the wet-etch step in which aqueous HF breaks the Si-O bond of the arsenic-doped oxide model SiF$_{3}$-OAs(OH)$_{2}$ (3 further explicit waters, etchant at 1 mol/L, associative path) was studied in ωB97M-V/SMD//B3LYP-D4 (remark: this method missed its lab check), where its gas-phase electronic contribution to ΔG‡ at 25 °C equals -27.2 kJ mol⁻¹, its implicit solvation term in ΔG‡ (25 °C) equals 5.4 kJ mol⁻¹, its zero-point energy contribution to the Gibbs free energy of activation at 25 °C equals 8.8 kJ mol⁻¹, its thermal contribution to the activation enthalpy (excluding zero-point energy) at 25 °C equals -3.4 kJ mol⁻¹ and its −TΔS‡ at 25 °C equals 59.5 kJ mol⁻¹.
Al–O bond cleavage in Al(OH)F(H$_{2}$O)-OAl(OH)$_{2}$(H$_{2}$O) (a cluster model of Al$_{2}$O$_{3}$) by HF in aqueous solution (3 further explicit waters, etchant at 1 mol/L, a path on which the metal first binds the new group) was studied in ωB97M-V/SMD//B3LYP-D4 (remark: this method missed its lab check; the metal has fewer neighbors than in many solids, so may react far more easily than its film; the metal may hold too few waters; ωB97M-V's barriers on metals are below measured ones; forms with a further bridge, which can be much lower, were left out), where its gas-phase electronic contribution to ΔG‡ at 25 °C equals 107.9 kJ mol⁻¹, its implicit solvation term in ΔG‡ (25 °C) equals -32.2 kJ mol⁻¹, its zero-point energy contribution to the Gibbs free energy of activation at 25 °C equals -11.3 kJ mol⁻¹, its thermal contribution to the activation enthalpy (excluding zero-point energy) at 25 °C equals 0.4 kJ mol⁻¹ and its −TΔS‡ at 25 °C equals -2.4 kJ mol⁻¹.
Si(OH)$_{2}$F-OSiH$_{3}$ + NH$_{4}$⁺/F⁻ (aqueous Si–O cleavage, SiO$_{2}$ cluster model) (3 further explicit waters, etchant at 1 mol/L, its parts already together, associative path) was studied in ωB97M-V/SMD//B3LYP-D4 (remark: this method missed its lab check), where its gas-phase electronic contribution to ΔG‡ at 25 °C equals -49.9 kJ mol⁻¹, its implicit solvation term in ΔG‡ (25 °C) equals 40.3 kJ mol⁻¹, its zero-point energy contribution to the Gibbs free energy of activation at 25 °C equals 11.4 kJ mol⁻¹, its thermal contribution to the activation enthalpy (excluding zero-point energy) at 25 °C equals -5.3 kJ mol⁻¹ and its −TΔS‡ at 25 °C equals 66.3 kJ mol⁻¹.
Within ωB97M-V/SMD//B3LYP-D4, the B(OH)$_{2}$-OSi(OH)$_{3}$ + H$_{3}$O⁺ acid hydrolysis reaction in water (B-O cleavage, borosilicate glass cluster model) (1 further explicit water, etchant at 1 mol/L, associative path) (remark: this method missed its lab check; with so few waters the separated reactants lie too high, so the etchant seems too reactive) is found to have a gas-phase electronic contribution to ΔG‡ at 25 °C of -72.8 kJ mol⁻¹, an implicit solvation term in ΔG‡ (25 °C) of 92.3 kJ mol⁻¹, a zero-point energy contribution to the Gibbs free energy of activation at 25 °C of 6.0 kJ mol⁻¹, a thermal contribution to the activation enthalpy (excluding zero-point energy) at 25 °C of -2.5 kJ mol⁻¹ and a −TΔS‡ at 25 °C of 50.6 kJ mol⁻¹.
the aqueous oxidation of the Si-Ge bond of SiH-Ge at a corner of a ten-atom cage cut from silicon and capped with H, as on a (111) face, with Si elsewhere (a cluster model of SiGe) by H2O2 (3 further explicit waters, etchant at 1 mol/L, multistep oxidation) was studied in ωB97M-V/SMD//B3LYP-D4 (remark: this method missed its lab check; ωB97M-V's barriers for Ge and SiGe are far above those from measured etch rates), where its gas-phase electronic contribution to ΔG‡ at 25 °C equals 68.2 kJ mol⁻¹, its implicit solvation term in ΔG‡ (25 °C) equals 19.9 kJ mol⁻¹, its zero-point energy contribution to the Gibbs free energy of activation at 25 °C equals -3.3 kJ mol⁻¹, its thermal contribution to the activation enthalpy (excluding zero-point energy) at 25 °C equals -0.1 kJ mol⁻¹ and its −TΔS‡ at 25 °C equals 54.6 kJ mol⁻¹.
Within ωB97M-V/SMD//B3LYP-D4, the splitting of Zn(OH)(H$_{2}$O)$_{2}$-OGa(OH)$_{2}$(H$_{2}$O) at the Zn-O linkage by aqueous HCl etchant (cluster model for IGZO, ITO and other In, Ga, Zn or Sn oxides) (3 further explicit waters, etchant at 1 mol/L, its parts already together, a path on which the metal first binds the new group) (remark: this method missed its lab check; the metal has fewer neighbors than in many solids, so may react far more easily than its film; the metal may hold too few waters; ωB97M-V's barriers on metals are below measured ones; forms with a further bridge, which can be much lower, were left out) is found to have a gas-phase electronic contribution to ΔG‡ at 25 °C of 37.6 kJ mol⁻¹, an implicit solvation term in ΔG‡ (25 °C) of -21.2 kJ mol⁻¹, a zero-point energy contribution to the Gibbs free energy of activation at 25 °C of -0.2 kJ mol⁻¹, a thermal contribution to the activation enthalpy (excluding zero-point energy) at 25 °C of -1.4 kJ mol⁻¹ and a −TΔS‡ at 25 °C of 4.0 kJ mol⁻¹.
the aqueous cleavage of the Si-Si bond of SiH(OH)-SiH2 in the ring SiH(OH)(SiH2)4 (a cluster model of amorphous silicon) by HF2⁻ (3 further explicit waters, etchant at 1 mol/L, associative path) was studied in ωB97M-V/SMD//B3LYP-D4 (remark: this method missed its lab check), where its gas-phase electronic contribution to ΔG‡ at 25 °C equals -112.4 kJ mol⁻¹, its implicit solvation term in ΔG‡ (25 °C) equals 97.8 kJ mol⁻¹, its zero-point energy contribution to the Gibbs free energy of activation at 25 °C equals 7.8 kJ mol⁻¹, its thermal contribution to the activation enthalpy (excluding zero-point energy) at 25 °C equals 0.0 kJ mol⁻¹ and its −TΔS‡ at 25 °C equals 54.6 kJ mol⁻¹.
Within ωB97M-V/SMD//B3LYP-D4, the aqueous cleavage of the Si-N bond of Si(NH2)2-NH in the ring Si(NH2)2NH(SiH2NH) (a cluster model of silicon nitride) by water (3 further explicit waters, in pure water, associative path) (remark: this method missed its lab check; ωB97M-V's Si-N barriers are far below those from measured etch rates) is found to have a gas-phase electronic contribution to ΔG‡ at 25 °C of 47.9 kJ mol⁻¹, an implicit solvation term in ΔG‡ (25 °C) of -22.1 kJ mol⁻¹, a zero-point energy contribution to the Gibbs free energy of activation at 25 °C of 4.2 kJ mol⁻¹, a thermal contribution to the activation enthalpy (excluding zero-point energy) at 25 °C of -1.1 kJ mol⁻¹ and a −TΔS‡ at 25 °C of 44.6 kJ mol⁻¹.
Within ωB97M-V/SMD//B3LYP-D4, Sn–O bond cleavage in Sn(OH)$_{3}$-OSn(OH)$_{3}$ (a cluster model of SnO$_{2}$) by HF in aqueous solution (3 further explicit waters, etchant at 1 mol/L, a path on which the metal first binds the new group) (remark: this method missed its lab check; the metal has fewer neighbors than in many solids, so may react far more easily than its film; the metal may hold too few waters; ωB97M-V's barriers on metals are below measured ones; forms with a further bridge, which can be much lower, were left out) is found to have a gas-phase electronic contribution to ΔG‡ at 25 °C of 20.1 kJ mol⁻¹, an implicit solvation term in ΔG‡ (25 °C) of 26.6 kJ mol⁻¹, a zero-point energy contribution to the Gibbs free energy of activation at 25 °C of -0.1 kJ mol⁻¹, a thermal contribution to the activation enthalpy (excluding zero-point energy) at 25 °C of -2.5 kJ mol⁻¹ and a −TΔS‡ at 25 °C of 4.8 kJ mol⁻¹.
Within ωB97M-V/SMD//B3LYP-D4, the HF$_{2}$⁻-induced cleavage in water of the Si-Cl bond of Si(OSiH$_{3}$)$_{3}$-Cl (a model cluster for SiO$_{2}$ containing Cl residues) (3 further explicit waters, etchant at 1 mol/L, associative path) (remark: this method missed its lab check) is found to have a gas-phase electronic contribution to ΔG‡ at 25 °C of -103.3 kJ mol⁻¹, an implicit solvation term in ΔG‡ (25 °C) of 64.8 kJ mol⁻¹, a zero-point energy contribution to the Gibbs free energy of activation at 25 °C of 13.5 kJ mol⁻¹, a thermal contribution to the activation enthalpy (excluding zero-point energy) at 25 °C of -2.9 kJ mol⁻¹ and a −TΔS‡ at 25 °C of 67.2 kJ mol⁻¹.
Within ωB97M-V/SMD//B3LYP-D4, the aqueous cleavage of the B-N bond of B(OH)2-NHBH2 (a cluster model of boron nitride) by acid hydrolysis with H3O⁺ (3 further explicit waters, etchant at 1 mol/L, associative path) (remark: this method missed its lab check; probably too high, as the hydronium must stay beside the bond) is found to have a gas-phase electronic contribution to ΔG‡ at 25 °C of 42.2 kJ mol⁻¹, an implicit solvation term in ΔG‡ (25 °C) of -0.2 kJ mol⁻¹, a zero-point energy contribution to the Gibbs free energy of activation at 25 °C of 3.9 kJ mol⁻¹, a thermal contribution to the activation enthalpy (excluding zero-point energy) at 25 °C of -5.1 kJ mol⁻¹ and a −TΔS‡ at 25 °C of 62.7 kJ mol⁻¹.
Within ωB97M-V/SMD//B3LYP-D4, the wet-etch step in which aqueous HF$_{2}$⁻ cleaves the SiC or SiCO model cluster Si(OH)$_{3}$-CH$_{2}$SiH$_{3}$ at the Si-C bond (3 further explicit waters, etchant at 1 mol/L, associative path) (remark: this method missed its lab check) is found to have a gas-phase electronic contribution to ΔG‡ at 25 °C of -31.6 kJ mol⁻¹, an implicit solvation term in ΔG‡ (25 °C) of 112.0 kJ mol⁻¹, a zero-point energy contribution to the Gibbs free energy of activation at 25 °C of 6.9 kJ mol⁻¹, a thermal contribution to the activation enthalpy (excluding zero-point energy) at 25 °C of -2.2 kJ mol⁻¹ and a −TΔS‡ at 25 °C of 57.8 kJ mol⁻¹.
the aqueous reaction in which HF breaks the Ge-Ge bond of the Ge model cluster Ge(GeH$_{3}$)F$_{2}$-GeH$_{3}$ (3 further explicit waters, etchant at 1 mol/L, direct path with no adduct) was studied in ωB97M-V/SMD//B3LYP-D4 (remark: this method missed its lab check; ωB97M-V's barriers for Ge and SiGe are far above those from measured etch rates), where its gas-phase electronic contribution to ΔG‡ at 25 °C equals 133.2 kJ mol⁻¹, its implicit solvation term in ΔG‡ (25 °C) equals -30.9 kJ mol⁻¹, its zero-point energy contribution to the Gibbs free energy of activation at 25 °C equals -6.2 kJ mol⁻¹, its thermal contribution to the activation enthalpy (excluding zero-point energy) at 25 °C equals 0.8 kJ mol⁻¹ and its −TΔS‡ at 25 °C equals 48.6 kJ mol⁻¹.
the aqueous oxidation of the Ge-H bond of GeF3-H by H2O2 (3 further explicit waters, etchant at 1 mol/L, multistep oxidation) was studied in ωB97M-V/SMD//B3LYP-D4 (remark: this method missed its lab check; probably too high, as this functional overestimates saddles with a long O-O bond; ωB97M-V's barriers for Ge and SiGe are far above those from measured etch rates), where its gas-phase electronic contribution to ΔG‡ at 25 °C equals 51.5 kJ mol⁻¹, its implicit solvation term in ΔG‡ (25 °C) equals -2.3 kJ mol⁻¹, its zero-point energy contribution to the Gibbs free energy of activation at 25 °C equals 5.0 kJ mol⁻¹, its thermal contribution to the activation enthalpy (excluding zero-point energy) at 25 °C equals -2.8 kJ mol⁻¹ and its −TΔS‡ at 25 °C equals 58.3 kJ mol⁻¹.
Within ωB97M-V/SMD//B3LYP-D4, Si-O bond breaking by OH⁻(aq) in SiO$_{2}$ modeled as a Si(OSiH$_{3}$)$_{2}$(OH)-OSiH$_{3}$ cluster (3 further explicit waters, etchant at 1 mol/L, associative path) (remark: this method missed its lab check) is found to have a gas-phase electronic contribution to ΔG‡ at 25 °C of 42.7 kJ mol⁻¹, an implicit solvation term in ΔG‡ (25 °C) of 15.6 kJ mol⁻¹, a zero-point energy contribution to the Gibbs free energy of activation at 25 °C of -0.4 kJ mol⁻¹, a thermal contribution to the activation enthalpy (excluding zero-point energy) at 25 °C of -8.8 kJ mol⁻¹ and a −TΔS‡ at 25 °C of 22.7 kJ mol⁻¹.
the aqueous cleavage of the Si-N bond of Si(NH2)3-NHSiF3 (a cluster model of silicon nitride) by OH⁻ (3 further explicit waters, etchant at 1 mol/L, associative path) was studied in ωB97M-V/SMD//B3LYP-D4 (remark: this method missed its lab check; ωB97M-V's Si-N barriers are far below those from measured etch rates), where its gas-phase electronic contribution to ΔG‡ at 25 °C equals -53.1 kJ mol⁻¹, its implicit solvation term in ΔG‡ (25 °C) equals 45.0 kJ mol⁻¹, its zero-point energy contribution to the Gibbs free energy of activation at 25 °C equals 14.6 kJ mol⁻¹, its thermal contribution to the activation enthalpy (excluding zero-point energy) at 25 °C equals -6.6 kJ mol⁻¹ and its −TΔS‡ at 25 °C equals 68.3 kJ mol⁻¹.
the aqueous cleavage of the Sn-O bond of Sn(OH)3-OIn(OH)2(H2O) (a cluster model of an oxide of In, Ga, Zn or Sn, such as IGZO or ITO) by oxalic acid (3 further explicit waters, etchant at 1 mol/L, a path on which the metal first binds the new group) was studied in ωB97M-V/SMD//B3LYP-D4 (remark: this method missed its lab check; the metal has fewer neighbors than in many solids, so may react far more easily than its film; the metal may hold too few waters; ωB97M-V's barriers on metals are below measured ones; forms with a further bridge, which can be much lower, were left out), where its gas-phase electronic contribution to ΔG‡ at 25 °C equals 40.2 kJ mol⁻¹, its implicit solvation term in ΔG‡ (25 °C) equals 22.3 kJ mol⁻¹, its zero-point energy contribution to the Gibbs free energy of activation at 25 °C equals 4.2 kJ mol⁻¹, its thermal contribution to the activation enthalpy (excluding zero-point energy) at 25 °C equals 0.2 kJ mol⁻¹ and its −TΔS‡ at 25 °C equals -1.1 kJ mol⁻¹.
the aqueous Si–O bond-breaking reaction between H2O and Si(OH)$_{3}$-OGe(OH)$_{3}$ (a molecular model of the oxide of SiGe) (3 further explicit waters, in pure water, associative path) was studied in ωB97M-V/SMD//B3LYP-D4 (remark: this method missed its lab check), where its gas-phase electronic contribution to ΔG‡ at 25 °C equals -9.2 kJ mol⁻¹, its implicit solvation term in ΔG‡ (25 °C) equals 22.8 kJ mol⁻¹, its zero-point energy contribution to the Gibbs free energy of activation at 25 °C equals 8.6 kJ mol⁻¹, its thermal contribution to the activation enthalpy (excluding zero-point energy) at 25 °C equals -9.3 kJ mol⁻¹ and its −TΔS‡ at 25 °C equals 66.7 kJ mol⁻¹.
the aqueous oxidation of the Si-Si bond of SiH-Si across the dimer of a nine-atom cage cut from Si(100) and capped with H (a cluster model of silicon) by peracetic acid (3 further explicit waters, etchant at 1 mol/L, one-step oxidation) was studied in ωB97M-V/SMD//B3LYP-D4 (remark: this method missed its lab check), where its gas-phase electronic contribution to ΔG‡ at 25 °C equals 102.5 kJ mol⁻¹, its implicit solvation term in ΔG‡ (25 °C) equals -45.6 kJ mol⁻¹, its zero-point energy contribution to the Gibbs free energy of activation at 25 °C equals -2.7 kJ mol⁻¹, its thermal contribution to the activation enthalpy (excluding zero-point energy) at 25 °C equals 0.1 kJ mol⁻¹ and its −TΔS‡ at 25 °C equals 56.7 kJ mol⁻¹.
Within ωB97M-V/SMD//B3LYP-D4, the aqueous cleavage of the Si-C bond of Si(CH3)3-CH3 (a cluster model of a low-k organosilicate) by water (3 further explicit waters, in pure water, dissociative path) (remark: this method missed its lab check) is found to have a gas-phase electronic contribution to ΔG‡ at 25 °C of 297.2 kJ mol⁻¹, an implicit solvation term in ΔG‡ (25 °C) of -106.8 kJ mol⁻¹, a zero-point energy contribution to the Gibbs free energy of activation at 25 °C of -9.5 kJ mol⁻¹, a thermal contribution to the activation enthalpy (excluding zero-point energy) at 25 °C of 3.3 kJ mol⁻¹ and a −TΔS‡ at 25 °C of 32.7 kJ mol⁻¹.
the acidic hydrolysis of Si(OSiH$_{3}$)$_{3}$-NHSiH$_{3}$ (a SiON cluster model) at the Si-N bond by H$_{3}$O⁺ in aqueous solution (3 further explicit waters, etchant at 1 mol/L, associative path) was studied in ωB97M-V/SMD//B3LYP-D4 (remark: this method missed its lab check; ωB97M-V's Si-N barriers are far below those from measured etch rates), where its gas-phase electronic contribution to ΔG‡ at 25 °C equals -75.2 kJ mol⁻¹, its implicit solvation term in ΔG‡ (25 °C) equals 49.7 kJ mol⁻¹, its zero-point energy contribution to the Gibbs free energy of activation at 25 °C equals 17.6 kJ mol⁻¹, its thermal contribution to the activation enthalpy (excluding zero-point energy) at 25 °C equals -3.4 kJ mol⁻¹ and its −TΔS‡ at 25 °C equals 64.5 kJ mol⁻¹.
Within ωB97M-V/SMD//B3LYP-D4, the reaction Ge(GeH$_{3}$)(OH)$_{2}$-GeH$_{3}$ + H2O (Ge-Ge cleavage, aqueous, Ge cluster model) (3 further explicit waters, in pure water, associative path) (remark: this method missed its lab check; ωB97M-V's barriers for Ge and SiGe are far above those from measured etch rates) is found to have a gas-phase electronic contribution to ΔG‡ at 25 °C of 93.7 kJ mol⁻¹, an implicit solvation term in ΔG‡ (25 °C) of -8.6 kJ mol⁻¹, a zero-point energy contribution to the Gibbs free energy of activation at 25 °C of 3.1 kJ mol⁻¹, a thermal contribution to the activation enthalpy (excluding zero-point energy) at 25 °C of -3.3 kJ mol⁻¹ and a −TΔS‡ at 25 °C of 50.8 kJ mol⁻¹.
acid hydrolysis of the Ge–O bond in the GeO$_{2}$ cluster model GeCl(OH)$_{2}$-OGeH$_{3}$ by aqueous H$_{3}$O⁺ (3 further explicit waters, etchant at 1 mol/L, associative path) was studied in ωB97M-V/SMD//B3LYP-D4 (remark: this method missed its lab check), where its gas-phase electronic contribution to ΔG‡ at 25 °C equals -76.7 kJ mol⁻¹, its implicit solvation term in ΔG‡ (25 °C) equals 55.8 kJ mol⁻¹, its zero-point energy contribution to the Gibbs free energy of activation at 25 °C equals 13.4 kJ mol⁻¹, its thermal contribution to the activation enthalpy (excluding zero-point energy) at 25 °C equals -6.1 kJ mol⁻¹ and its −TΔS‡ at 25 °C equals 66.0 kJ mol⁻¹.
Within ωB97M-V/SMD//B3LYP-D4, water-induced Si–O bond rupture facilitated by aqueous HF in the organosilicate low-k model compound Si(CH$_{3}$)(OH)$_{2}$-OSiH$_{3}$ (3 further explicit waters, etchant at 1 mol/L, direct path with no adduct) (remark: this method missed its lab check) is found to have a gas-phase electronic contribution to ΔG‡ at 25 °C of 46.4 kJ mol⁻¹, an implicit solvation term in ΔG‡ (25 °C) of -14.9 kJ mol⁻¹, a zero-point energy contribution to the Gibbs free energy of activation at 25 °C of 4.4 kJ mol⁻¹, a thermal contribution to the activation enthalpy (excluding zero-point energy) at 25 °C of -5.8 kJ mol⁻¹ and a −TΔS‡ at 25 °C of 66.3 kJ mol⁻¹.
the aqueous oxidation of the Si-H bond of Si(GeH3)3-H (a cluster model of SiGe) by H2O2 (3 further explicit waters, etchant at 1 mol/L, multistep oxidation) was studied in ωB97M-V/SMD//B3LYP-D4 (remark: this method missed its lab check), where its gas-phase electronic contribution to ΔG‡ at 25 °C equals 67.3 kJ mol⁻¹, its implicit solvation term in ΔG‡ (25 °C) equals 32.2 kJ mol⁻¹, its zero-point energy contribution to the Gibbs free energy of activation at 25 °C equals -5.3 kJ mol⁻¹, its thermal contribution to the activation enthalpy (excluding zero-point energy) at 25 °C equals 1.8 kJ mol⁻¹ and its −TΔS‡ at 25 °C equals 50.3 kJ mol⁻¹.
Mo–O bond cleavage in MoO$_{2}$(OH)-OMoO$_{2}$OH (a cluster model of MoO$_{3}$) by NH$_{3}$ in aqueous solution (3 further explicit waters, etchant at 1 mol/L, a path on which the metal first binds the new group) was studied in ωB97M-V/SMD//B3LYP-D4 (remark: this method missed its lab check; the metal has fewer neighbors than in many solids, so may react far more easily than its film; the metal may hold too few waters; ωB97M-V's barriers on metals are below measured ones; forms with a further bridge, which can be much lower, were left out), where its gas-phase electronic contribution to ΔG‡ at 25 °C equals -2.7 kJ mol⁻¹, its implicit solvation term in ΔG‡ (25 °C) equals 83.5 kJ mol⁻¹, its zero-point energy contribution to the Gibbs free energy of activation at 25 °C equals -11.3 kJ mol⁻¹, its thermal contribution to the activation enthalpy (excluding zero-point energy) at 25 °C equals 1.6 kJ mol⁻¹ and its −TΔS‡ at 25 °C equals -4.4 kJ mol⁻¹.
aqueous-phase Si–H hydrolysis by H2O in the SiH(SiH$_{3}$)$_{2}$-H cluster model of Si (1 further explicit water, in pure water, direct path with no adduct) was studied in ωB97M-V/SMD//B3LYP-D4 (remark: this method missed its lab check), where its gas-phase electronic contribution to ΔG‡ at 25 °C equals 134.3 kJ mol⁻¹, its implicit solvation term in ΔG‡ (25 °C) equals -7.8 kJ mol⁻¹, its zero-point energy contribution to the Gibbs free energy of activation at 25 °C equals -1.7 kJ mol⁻¹, its thermal contribution to the activation enthalpy (excluding zero-point energy) at 25 °C equals -5.2 kJ mol⁻¹ and its −TΔS‡ at 25 °C equals 44.8 kJ mol⁻¹.
the aqueous cleavage of the Zn-O bond of Zn(OH)(H2O)2-OZn(OH)(H2O)2 (a cluster model of an oxide of In, Ga, Zn or Sn, such as IGZO or ITO) by Cl⁻ (3 further explicit waters, etchant at 1 mol/L, a path on which the metal first binds the new group) was studied in ωB97M-V/SMD//B3LYP-D4 (remark: this method missed its lab check; the metal has fewer neighbors than in many solids, so may react far more easily than its film; the metal may hold too few waters; ωB97M-V's barriers on metals are below measured ones; forms with a further bridge, which can be much lower, were left out), where its gas-phase electronic contribution to ΔG‡ at 25 °C equals 26.9 kJ mol⁻¹, its implicit solvation term in ΔG‡ (25 °C) equals 10.9 kJ mol⁻¹, its zero-point energy contribution to the Gibbs free energy of activation at 25 °C equals -3.6 kJ mol⁻¹, its thermal contribution to the activation enthalpy (excluding zero-point energy) at 25 °C equals -2.5 kJ mol⁻¹ and its −TΔS‡ at 25 °C equals 5.0 kJ mol⁻¹.
Within ωB97M-V/SMD//B3LYP-D4, Al(OH)$_{2}$(H$_{2}$O)–NHAl(OH)$_{2}$(H$_{2}$O) + H2O (aqueous Al–N cleavage, AlN cluster model) (3 further explicit waters, in pure water, hydrolysis) (remark: this method missed its lab check; the metal has fewer neighbors than in many solids, so may react far more easily than its film; the metal may hold too few waters; ωB97M-V's barriers on metals are below measured ones; forms with a further bridge, which can be much lower, were left out) is found to have a gas-phase electronic contribution to ΔG‡ at 25 °C of 49.0 kJ mol⁻¹, an implicit solvation term in ΔG‡ (25 °C) of 15.2 kJ mol⁻¹, a zero-point energy contribution to the Gibbs free energy of activation at 25 °C of -6.2 kJ mol⁻¹, a thermal contribution to the activation enthalpy (excluding zero-point energy) at 25 °C of -2.7 kJ mol⁻¹ and a −TΔS‡ at 25 °C of 6.1 kJ mol⁻¹.
the Si(OH)F$_{2}$-SiH$_{3}$ + CH3CO3H reaction (aqueous Si-Si oxidation, cluster model of Si) (3 further explicit waters, etchant at 1 mol/L, multistep oxidation) was studied in ωB97M-V/SMD//B3LYP-D4 (remark: this method missed its lab check), where its gas-phase electronic contribution to ΔG‡ at 25 °C equals 52.8 kJ mol⁻¹, its implicit solvation term in ΔG‡ (25 °C) equals -58.5 kJ mol⁻¹, its zero-point energy contribution to the Gibbs free energy of activation at 25 °C equals 4.7 kJ mol⁻¹, its thermal contribution to the activation enthalpy (excluding zero-point energy) at 25 °C equals -1.5 kJ mol⁻¹ and its −TΔS‡ at 25 °C equals 57.3 kJ mol⁻¹.
Si–Si bond oxidation in SiH$_{2}$(OH)-SiH$_{2}$OH (Si cluster model) by aqueous HO$_{2}$⁻ (3 further explicit waters, etchant at 1 mol/L, multistep oxidation) was studied in ωB97M-V/SMD//B3LYP-D4 (remark: this method missed its lab check), where its gas-phase electronic contribution to ΔG‡ at 25 °C equals 58.0 kJ mol⁻¹, its implicit solvation term in ΔG‡ (25 °C) equals -28.8 kJ mol⁻¹, its zero-point energy contribution to the Gibbs free energy of activation at 25 °C equals -2.4 kJ mol⁻¹, its thermal contribution to the activation enthalpy (excluding zero-point energy) at 25 °C equals -2.1 kJ mol⁻¹ and its −TΔS‡ at 25 °C equals 7.5 kJ mol⁻¹.
the aqueous cleavage of the Sn-O bond of Sn(OH)3-OSn(OH)2CH3 (a cluster model of a tin-oxo resist) by HF with H3O⁺ (3 further explicit waters, etchant at 1 mol/L, its parts already together, a path on which the metal first binds the new group) was studied in ωB97M-V/SMD//B3LYP-D4 (remark: this method missed its lab check; the metal has fewer neighbors than in many solids, so may react far more easily than its film; the metal may hold too few waters; ωB97M-V's barriers on metals are below measured ones; forms with a further bridge, which can be much lower, were left out), where its gas-phase electronic contribution to ΔG‡ at 25 °C equals -30.0 kJ mol⁻¹, its implicit solvation term in ΔG‡ (25 °C) equals 72.3 kJ mol⁻¹, its zero-point energy contribution to the Gibbs free energy of activation at 25 °C equals 1.9 kJ mol⁻¹, its thermal contribution to the activation enthalpy (excluding zero-point energy) at 25 °C equals -1.8 kJ mol⁻¹ and its −TΔS‡ at 25 °C equals 3.2 kJ mol⁻¹.